Computed values

MnIrZn2 (I4/mmm, #139) was studied in r²SCAN, where its minimum iridium–zinc bond distance d_min equals 2.69 angstrom and its minimum manganese–zinc bond distance d_min equals 2.69 angstrom. RhICl2 (C2/m) was studied in r2SCAN+rVV10, where its minimum rhodium–chlorine bond distance d_min equals 2.35 angstrom and its minimum rhodium–iodine bond distance d_min equals 2.62 angstrom.